When Mo$_3$NiB$_3$ (space group No. 63) (r2SCAN structure, axes a < b < c) is calculated with DFT-r2SCAN, the mean Fermi velocity v$_F$ is 4.36 ×10⁵ m/s. We ran r2SCAN with spin–orbit coupling on YCuSb$_2$ (space group No. 129) (r2SCAN structure) and found that its mean Fermi velocity v$_F$ is 9.33 ×10⁵ m/s. We ran LAK on FeSi-type ZrSb (r2SCAN structure) and found that its mean Fermi velocity v$_F$ is 5.83 ×10⁵ m/s. When Ru$_2$B$_3$ (space group No. 194) (r2SCAN structure) is calculated with DFT-r2SCAN, the mean Fermi velocity v$_F$ is 7.25 ×10⁵ m/s.